{"compound": "hexagonal La1 Rh2", "space_group": "P63/mmc, No. 194", "method": "DFT (r2SCAN)", "E_f [eV per atom]": -0.7}